r²SCAN+rVV10 predicts that a surface Si atom (bonded to 3 N, and to N of the adsorbate; 0.3 Å below the adsorbate-free surface's top heavy atom) beside intact adsorbed N2O on clean β-Si₃N₄(0001) surface (θ = 0.67 nm⁻²) (remark: the surface is metastable, as it has a lower form) has a shortest bond length Si-N of 1.61 Å, a longest bond length Si-N of 1.81 Å and a bond length Si-N (to the adsorbate) of 2.16 Å.